Simulation summary

1. o-HfO₂ (Pca2₁, orthorhombic), (N_O–Hᵢ) defect complex, charge -1, spin 1/2, on the O site with 3 Hf at a mean 2.10 Å, about C1 symmetry, nucleus: Hf with 7 O at 2.07 to 2.39 Å, 3.21 Å from the atom with the most spin: PBEsol on HSE06 geometries (remark: hardly checked against measurements for such a metal; this charge is never the stable one; the electron may be partly the host's own; the orbital term is left out, and may be large; the isotropic part lacks core polarization) isotropic ¹⁷⁷Hf hyperfine coupling a 3.02 MHz, axial ¹⁷⁷Hf hyperfine coupling b (A∥ = a + 2b) 5.65 MHz
2. hafnium zirconium oxide (HfZrO₄) (Pc, monoclinic), (W_Hf–Oᵢ) defect complex, polar orthorhombic phase, Hf and Zr in alternate (001) planes, charge -2, spin 1, about C1 symmetry, nucleus: Hf with 7 O at 2.04 to 2.25 Å, 3.59 Å from the atom with the most spin: PBEsol on HSE06 geometries (remark: hardly checked against measurements for such a metal; the isotropic part lacks core polarization) isotropic ¹⁷⁷Hf hyperfine coupling a 7.39 MHz, axial ¹⁷⁷Hf hyperfine coupling b (A∥ = a + 2b) 0.45 MHz
3. α-quartz SiO₂, (As_Si–Hf_Si) defect complex, charge 0, spin 1/2, about C1 symmetry, nucleus: Hf with 5 O at 1.91 to 2.84 Å, part of the defect, 3.24 Å from the atom with the most spin: r2SCAN on HSE06 geometries (remark: this charge is never the stable one; the isotropic part lacks core polarization) isotropic ¹⁷⁷Hf hyperfine coupling a 1.33 MHz, axial ¹⁷⁷Hf hyperfine coupling b (A∥ = a + 2b) 0.20 MHz
4. wurtzite AlN, (Hf_Al–O_N) defect complex, charge -1, spin 1/2, about Cs symmetry, nucleus: Hf with 1 O at 2.08 Å and 4 N at 2.09 to 2.84 Å, part of the defect and with the most spin: PBEsol on HSE06 geometries (remark: hardly checked against measurements for such a metal; the orbital term is left out, and may be large; the isotropic part lacks core polarization) isotropic ¹⁷⁷Hf hyperfine coupling a 9.34 MHz, axial ¹⁷⁷Hf hyperfine coupling b (A∥ = a + 2b) -11.4 MHz